Simulation summary

[PET-OMat-S (machine-learned potential)] Bi2Sn2Zn [I4/mmm]: lowest optical phonon at the zone centre (negative if imaginary) = -66.90 cm⁻¹
[MACE-MPA-0 (machine-learned potential)] Ba4Ga3Pb [Pmm2]: lowest optical phonon at the zone centre (negative if imaginary) = 13.65 cm⁻¹
[HSE06+D3(BJ)] C15H10O2 [P-1], at 0.5 GPa (remark: doubtful: the cell isn't fully relaxed): lowest optical phonon at the zone centre (negative if imaginary) = 38.52 cm⁻¹
[MACE-MPA-0 (machine-learned potential)] Zr2Cr2AlC3 [P63/mmc]: lowest optical phonon at the zone centre (negative if imaginary) = 57.71 cm⁻¹
[MACE-MPA-0 (machine-learned potential)] As3Cd2Hg2K [R-3m]: lowest optical phonon at the zone centre (negative if imaginary) = 20.53 cm⁻¹
[MACE-MPA-0 (machine-learned potential)] calcium thioaluminate [I422]: lowest optical phonon at the zone centre (negative if imaginary) = 71.50 cm⁻¹
[DFT (PBEsol)] AlInS2Te2Zn [C2]: lowest optical phonon at the zone centre (negative if imaginary) = 56.09 cm⁻¹
[PET-MAD-S 1.6 (machine-learned potential)] GeNb2 [I4/mcm]: lowest optical phonon at the zone centre (negative if imaginary) = 126.2 cm⁻¹
[PET-OMat-S (machine-learned potential)] Sr2FeMoO6 [P4/mmm]: lowest optical phonon at the zone centre (negative if imaginary) = -538.9 cm⁻¹
[DFT (PBEsol)] LiPd8 [I4/mmm]: lowest optical phonon at the zone centre (negative if imaginary) = 120.3 cm⁻¹
[EAM (force field)] Al4W5 [I4/mmm] (remark: doubtful: it relaxed to a cell whose proportions differ from the given one's by over 8%): lowest optical phonon at the zone centre (negative if imaginary) = 63.53 cm⁻¹
[MACE-MPA-0 (machine-learned potential)] ordered K0.5Na0.5Mg0.5Cd0.5Bi [Pmm2]: lowest optical phonon at the zone centre (negative if imaginary) = 40.43 cm⁻¹
[BLYP] CsLiOsO4 [I-4]: lowest optical phonon at the zone centre (negative if imaginary) = 62.31 cm⁻¹
[SevenNet-l3i5 (machine-learned potential)] AgCuNi2Sn4 [P-3m1]: lowest optical phonon at the zone centre (negative if imaginary) = 50.79 cm⁻¹
[PET-OMat-S (machine-learned potential)] ordered Sr0.25Ca0.75Au [P3m1]: lowest optical phonon at the zone centre (negative if imaginary) = 29.96 cm⁻¹
[PET-OMAD-S (machine-learned potential)] Al5AsIn2P6 [R3m]: lowest optical phonon at the zone centre (negative if imaginary) = 35.14 cm⁻¹